DFT results

Sr2CeInS5 (space group Cmc21) by r²SCAN+rVV10 → magnetisation μ0M 0.052 T